At the transition-state theory on r2SCAN+rVV10 level, the reaction Ru(tmm)(CO)3 → Ru(tmm)(CO)2* + CO (Ru(tmm)(CO)3 = tricarbonyl(trimethylenemethane)ruthenium) at a full inhibitor layer of (dimethylamino)trimethylsilane (bound by SiMe3(NMe2) + H* → SiC3H9* + C2H7N; 2.8 per nm²) on amorphous SiO2 with 4.1 OH/nm² (surface cell area 1.45 nm², p = 10 Pa) (remark: not checked against measurements; from a constrained structure, not a true saddle; one patch of a glass that a learned potential made; the final products' energy is unknown; the slab has a lower form; with estimated vibrations) shows a log10 of the net rate per site in s⁻¹, ignoring competing reactions (150 °C) of -35.7, a log10 of the net rate per site in s⁻¹, ignoring competing reactions (250 °C) of -29.2 and a log10 of the net rate per site in s⁻¹, ignoring competing reactions (350 °C) of -24.8.